First-principles data

## ordered Ge0.75Si0.25(11-20) surface (R3m), film thickness: 6.0 Å, termination: H
LDA results
remark: doubtful: it includes the strain energy of another functional's geometry
surface energy γ relative to the bulk crystal and gas-phase H2: 0.225 J m⁻²

## Cu2SO4 (Fddd), nanosheet, layer number N = 1
PBE0+D3(BJ)-ATM results
calculated direct gap Eg,dir: 4.888 eV

## ordered GaTe0.25Se0.75 (P2/m), nanosheet, layer number N = 1
r2SCAN results
calculated direct gap Eg,dir: 2.022 eV

## baddeleyite-type TiO2 (P21/c), (100) surface, 9.4 Å film
PET-MAD-S 1.6 (machine-learned potential) results
specific surface energy: 1.32 J m⁻²
measured: TiO2 (rutile, P42/mnm): mean surface energy = 2.2 J/m² (anhydrous surface)

## WMoGeSi3 (Amm2), (010) surface, 6.9 Å film
PBEsol results
density of states N(E) averaged over approximately EF ± 0.2 eV: 0.669 states/eV per atom

## ordered TiSi0.5Ge1.5 (P2/c)
PBEsol results
density of states N(E) averaged over approximately EF ± 0.4 eV: 0.367 states/eV per atom

## Ga3In3S2Se4 (Cm), nanosheet, layer number N = 1
PBE+D3 results
calculated energy band gap: 1.86 eV

## HgTe(110) surface (F-43m), d_slab = 9.2 Å
PBE results
ionization potential: 4.77 eV
measured: HgTe (F-43m): ionisation energy = 5.5 eV (photoelectric threshold)

## Ir9CeLa2 (R3m)
PET-OMat-S (machine-learned potential) results
average volume per atom: 18.5 Å^3/atom

## CoGa2O4 (I41/amd), Sb substituting for Co, 1 in 4
PBEsol results
remark: doubtful: the moment doesn't fit the electron count, so bands are partly filled on this k-mesh
total magnetization of the cell: 2.343 μ_B
largest on-site spin moment: 2.413 μ_B

## Ni3CoO6 (R3)
HSE06 results
total magnetic moment per atom: 0.30 μ_B/atom

## Ge3SSeTe (P3m1), neutral Se vacancy, 24-atom cell, from the pure elements
PBEsol results
defect formation enthalpy ΔHf: 2.16 eV

## ordered In0.5Al0.5P(100) surface (P-4m2), d_slab = 10.0 Å
HSE06@PBE results
calculated direct gap Eg,dir: 2.094 eV
measured: In0.5Al0.5P (alloy, F-43m): smallest direct gap = 2.61 eV (film, 6e+17 carriers per cm³, p-type cladding layer in laser structure, photoreflectance)

## Sn3TiS8 (R-3m)
r2SCAN results
a-axis lattice constant: 7.373 Å
cell length c: 17.48 Å

## HfSSe (P-6m2), neutral V_S defect, 24-atom supercell, referenced to the pure elements
SCAN results
remark: doubtful: it includes the strain energy of another functional's geometry
defect formation enthalpy ΔHf: 1.65 eV

## rock-salt PbSe(001) surface (Fm-3m), d_slab = 12.2 Å
LDA results
calculated energy band gap: 0.82 eV
measured: bulk PbSe (Fm-3m): band gap = 0.27 eV (approximate)